Computed values

1. cubic perovskite BTO, +1.5% biaxial (001) strain at constant perpendicular cell length: DFT (PBEsol) (remark: doubtful) reciprocal of the direction-averaged inverse hole effective mass 1.129 m_0
2. Al2AsP [Pm, #6]: DFT (PBEsol) reciprocal of the direction-averaged inverse hole effective mass 0.286 m_0, VRH shear modulus G 42.53 GPa, modulus of elasticity (Hill average) 108.2 GPa, Poisson's ratio (Voigt–Reuss–Hill average) 0.272, estimated Vickers hardness (empirical correlation) 6.421 GPa
3. B2 cesium iodide: DFT (r2SCAN) reciprocal of the direction-averaged inverse hole effective mass 1.008 m_0, Tm 702.2 K; vs measured: melting point = 621 °C (simple cubic)
4. Al2In3N6Sc [C2, #5]: DFT (LDA) reciprocal of the direction-averaged inverse hole effective mass 0.589 m_0
5. ScInN2 [R-3m]: DFT (PBE) reciprocal of the direction-averaged inverse hole effective mass 0.422 m_0, VRH shear modulus G 110.9 GPa, modulus of elasticity (Hill average) 275.7 GPa, elastic stiffness coefficient c11 354.1 GPa, elastic stiffness coefficient c12 102.4 GPa
6. CaSO4 [F-43m], +2% uniaxial strain along [111]: PBEsol+D3(BJ) (remark: doubtful) reciprocal of the direction-averaged inverse hole effective mass 3.402 m_0
7. Cu2GaO4Sc [P-3m1, #164], biaxially strained by +3% in the (0001) plane: DFT (r2SCAN) reciprocal of the direction-averaged inverse hole effective mass 2.919 m_0, elastic strain energy 16.18 meV/atom, avg. in-plane stress (+ = tension) 6.970 GPa
8. Al2GaN5Sc2 [C2/m, #12]: DFT (PBE) reciprocal of the direction-averaged inverse hole effective mass 0.479 m_0
9. Sc3YIn2Ga3N9 [P31m], -2% uniaxial strain along [1-100]: DFT (PBEsol) (remark: doubtful) reciprocal of the direction-averaged inverse hole effective mass 0.624 m_0
10. CdMgO4Zn2 [P3m1, #156], P3m1 configuration, 30% heteroatomic pairs: DFT (PBE) reciprocal of the direction-averaged inverse hole effective mass 0.693 m_0
11. theta-Al2O3 [C2/m]: AM05 reciprocal of the direction-averaged inverse hole effective mass 3.759 m_0
12. AsLi6NbO8 [P2, #3], ε_[010] = +1%, uniaxial: vdW-DF-C09 (remark: doubtful) reciprocal of the direction-averaged inverse hole effective mass 1.877 m_0
13. S7SeSn4, atomically thin sheet: rVV10 reciprocal of the direction-averaged inverse hole effective mass 0.519 m_0
14. AlIn2N6Sc3 [C2/m, #12]: DFT (PBE) (remark: doubtful) reciprocal of the direction-averaged inverse hole effective mass 0.668 m_0
15. MgO7Si2Sn [C2, #5]: DFT (PBE) (remark: doubtful) reciprocal of the direction-averaged inverse hole effective mass 2.343 m_0
16. CdTe3Zn2 [P3m1, #156], ε_[1-100] = +1%, uniaxial: DFT (LDA) reciprocal of the direction-averaged inverse hole effective mass 0.183 m_0, elastic strain energy 0.472 meV/atom, σ_uniaxial (tensile > 0) 0.523 GPa
17. Ga2InP3 [C2221, #20]: DFT (PBEsol) reciprocal of the direction-averaged inverse hole effective mass 0.184 m_0
18. Pb4SSe3 [Pmm2]: DFT (LDA) (remark: doubtful: the gap is so narrow that the bands may be inverted) reciprocal of the direction-averaged inverse hole effective mass 0.112 m_0
19. zhangpeishanite (BaClF): PW91 reciprocal of the direction-averaged inverse hole effective mass 1.558 m_0
20. Al2AsSb [P-4m2, #115], uniaxial [100] strain of -3%, laterally clamped: rVV10 reciprocal of the direction-averaged inverse hole effective mass 0.190 m_0
21. GaIn2P3 [Imm2, #44]: DFT (PBEsol) reciprocal of the direction-averaged inverse hole effective mass 0.146 m_0
22. MoSe4W [P-6m2, #187]: DFT (LDA) reciprocal of the direction-averaged inverse hole effective mass 0.887 m_0
23. BaHfO6SrTi [F-43m, #216]: SCAN (remark: doubtful) reciprocal of the direction-averaged inverse hole effective mass 1.216 m_0
24. Ag2TaNbO6 [R3]: DFT (LDA) reciprocal of the direction-averaged inverse hole effective mass 1.656 m_0
25. WMoS3Se [P3m1], +1% biaxial strain in the (0001) plane: PBE+D3(BJ) reciprocal of the direction-averaged inverse hole effective mass 0.686 m_0, elastic strain energy 3.022 meV/atom, avg. in-plane stress (+ = tension) 2.654 GPa
26. In3GaN4 [P3m1]: LAK reciprocal of the direction-averaged inverse hole effective mass 0.182 m_0
27. monoclinic hafnia, strained +5.4% in shear between [001] and [010]: optB88-vdW (remark: doubtful) reciprocal of the direction-averaged inverse hole effective mass 2.336 m_0
28. AlGa2N3 [P3m1, #156]: WC reciprocal of the direction-averaged inverse hole effective mass 0.445 m_0
29. GePb2O6 [C2]: DFT (PBE) (remark: doubtful) reciprocal of the direction-averaged inverse hole effective mass 2.580 m_0
30. HgS4Zn3 [P3m1, #156]: DFT (PBE) reciprocal of the direction-averaged inverse hole effective mass 0.404 m_0
31. gamma-NOTa, biaxially strained by +1.6% in the (001) plane: DFT (PBEsol) (remark: doubtful) reciprocal of the direction-averaged inverse hole effective mass 1.197 m_0
32. Cd2PbSe3 [I-4m2, #119]: MS2 (remark: doubtful) reciprocal of the direction-averaged inverse hole effective mass 0.432 m_0